First-principles data

With PBEsol, we obtain for TiW (Cmmm) a maximum distance from Ti to its first-shell neighbors of 2.744 Å. With PBE, we obtain for O6Si2Ti (C222, no. 21) (ε_biax = -3% in the (001) plane) a maximum distance from Ti to its first-shell neighbors of 1.807 Å and a strain perpendicular to the (001) plane of 3.637 %. With PBEsol, we obtain for C5Nb4Ti4 (Cm, no. 8) (ε_biax = +2.4% in the (001) plane) a maximum distance from Ti to its first-shell neighbors of 2.189 Å and a strain perpendicular to the (001) plane of -1.829 %. Calculations on NiSi4Ti3 (Pmm2, no. 25) with PBE yield a maximum distance from Ti to its first-shell neighbors of 3.007 Å. Calculations on O8Ru2TiW (P2/m, no. 10) (-0.75% [001] uniaxial strain) with r2SCAN yield a maximum distance from Ti to its first-shell neighbors of 1.995 Å and an average strain perpendicular to the loading direction of 0.303 %. With PBEsol, we obtain for HfZrTi2O8 (Pm) (-0.75% uniaxial strain along [010]) a maximum distance from Ti to its first-shell neighbors of 1.984 Å and an average strain perpendicular to the loading direction of 0.113 %. With PBE, we obtain for TiSi3O8 (C2/m) (+0.75% biaxial strain in the (010) plane) a maximum distance from Ti to its first-shell neighbors of 2.001 Å and a strain perpendicular to the (010) plane of -0.429 %. With PBEsol, we obtain for TiTa2Al9 (Fmmm) (+0.5% biaxial strain in the (001) plane) a maximum distance from Ti to its first-shell neighbors of 2.872 Å and a strain perpendicular to the (001) plane of -0.128 %. Calculations on CN4Ti4V (Immm, no. 71) (ε_biax = -0.5% in the (001) plane) with r2SCAN yield a maximum distance from Ti to its first-shell neighbors of 2.147 Å and a strain perpendicular to the (001) plane of 0.301 %. Calculations on Ti3CrCN3 (Cm) (-3% uniaxial strain along [001]) with r2SCAN yield a maximum distance from Ti to its first-shell neighbors of 2.169 Å and an average strain perpendicular to the loading direction of 0.672 %. With PBE, we obtain for HfSi4TiZr2 (Pm, no. 6) (ε_biax = +1% in the (001) plane) a maximum distance from Ti to its first-shell neighbors of 2.848 Å and a strain perpendicular to the (001) plane of -0.818 %. With PBEsol, we obtain for ordered Hf0.5Ti0.5O2 (Pmn2_1, no. 31) (ε_biax = +0.75% in the (001) plane) a maximum distance from Ti to its first-shell neighbors of 2.005 Å and a strain perpendicular to the (001) plane of -1.195 %. Calculations on O8Ti3W (P2/m, no. 10) (external pressure of 5 GPa) with PBEsol yield a maximum distance from Ti to its first-shell neighbors of 1.988 Å and a (V − V0)/V0 of -2.011 %. Calculations on HfO8TiW2 (Cmm2, no. 35) with PBE yield a maximum distance from Ti to its first-shell neighbors of 2.143 Å. Calculations on O9Pb3SnTi2 (Pm, no. 6) (ε_biax = +2.25% in the (001) plane) with r2SCAN yield a maximum distance from Ti to its first-shell neighbors of 2.295 Å and a strain perpendicular to the (001) plane of -1.428 %. With r2SCAN, we obtain for ordered Zr0.25Ti0.75Si2 (Amm2, no. 38) (+0.8% [010] uniaxial strain) a maximum distance from Ti to its first-shell neighbors of 2.968 Å and an average strain perpendicular to the loading direction of -0.207 %. With PBE, we obtain for ordered TiSi0.625Ge0.375 (C2/m, no. 12) (ε_biax = -1% in the (100) plane) a maximum distance from Ti to its first-shell neighbors of 3.108 Å and a strain perpendicular to the (100) plane of 1.436 %. With PBE, we obtain for HfTi4C2N3 (Imm2) a maximum distance from Ti to its first-shell neighbors of 2.246 Å. Calculations on ordered Hf0.75Ti0.25O2 (P2/m, no. 10) (ε_biax = -0.5% in the (100) plane) with PBE yield a maximum distance from Ti to its first-shell neighbors of 2.024 Å and a strain perpendicular to the (100) plane of 0.605 %. With PBEsol, we obtain for SiTi (Cmmm, no. 65) (ε_biax = +4.5% in the (010) plane) a maximum distance from Ti to its first-shell neighbors of 2.744 Å and a strain perpendicular to the (010) plane of -7.551 %. Calculations on Hf2N3Ti (Immm, no. 71) (ε_biax = -3% in the (010) plane) with PBEsol yield a maximum distance from Ti to its first-shell neighbors of 2.232 Å and a strain perpendicular to the (010) plane of 1.190 %. Calculations on O4RuTi (P2_1/c, no. 14) (external pressure of 5 GPa) with PBEsol yield a maximum distance from Ti to its first-shell neighbors of 2.025 Å and a (V − V0)/V0 of -1.738 %. With PBE, we obtain for C49 Si2Ti (Cmcm, no. 63) (-2% [010] uniaxial strain) a maximum distance from Ti to its first-shell neighbors of 2.796 Å and an average strain perpendicular to the loading direction of 0.333 %. With PBEsol, we obtain for Ge2HfSi2Ti3 (Pm, no. 6) (-2% [100] uniaxial strain) a maximum distance from Ti to its first-shell neighbors of 2.894 Å and an average strain perpendicular to the loading direction of 0.521 %.